Computed values

- TmTe3 (Cmcm, no. 63): hybrid DFT (HSE06) (remark: 4f levels left out) theoretical Eg 0.0 eV
- Cr3CoN (Cmcm, no. 63): DFT (r2SCAN) theoretical Eg 0.0 eV
- HfZr2Ni2Pd2As4 (Pm, no. 6): DFT (r2SCAN) theoretical Eg 0.0 eV
- Dy2TmN3 (P-3m1): hybrid DFT (HSE06) (remark: 4f levels left out) theoretical Eg 0.9 eV
- C14H30O22S2Zn (P-1): hybrid DFT (HSE06) theoretical Eg 3.9 eV
- NbNi15Si4 (P4/mmm): DFT (r2SCAN) theoretical Eg 0.0 eV
- Rb3Na2PbF9 (P-3m1, no. 164): hybrid DFT (HSE06) theoretical Eg 3.4 eV
- MgCr2(PO4)2 (P-1, no. 2): hybrid DFT (HSE06) theoretical Eg 3.8 eV
- HfAsTe (Immm): hybrid DFT (HSE06) theoretical Eg 0.0 eV
- KZnScF6 (Imma, no. 74): hybrid DFT (HSE06) theoretical Eg 6.9 eV
- Na4MgF6 (R-3c, no. 167): hybrid DFT (HSE06) theoretical Eg 8.5 eV
- FeNb3Se8S2 (Pm): hybrid DFT (HSE06) theoretical Eg 0.0 eV
- Sr4Rh2ZrO9 (P321, no. 150): hybrid DFT (HSE06) theoretical Eg 3.9 eV
- Tb3CrSe6 (Pnnm, no. 58): hybrid DFT (HSE06) (remark: 4f levels left out) theoretical Eg 0.8 eV
- NaGdPdO3 (C2/m, no. 12): DFT (r2SCAN) theoretical Eg 0.9 eV
- KGe3SbO9 (P-6c2): DFT (r2SCAN) theoretical Eg 3.5 eV